DFT results

r2SCAN gives the 30° partial dislocation of Shockley type in cubic BP (space group F-43m) (Burgers vector 1/6⟨112⟩, line along ⟨110⟩, glide plane (111), core structure: shuffle set, without the glide set's core column, dipole array with cores 15 Å apart) (remark: not checked against measurements) a smallest B-P bond distance at the P core of the dislocation of 1.91 angstrom and a d_max(B–P) at the P core of 2.04 angstrom.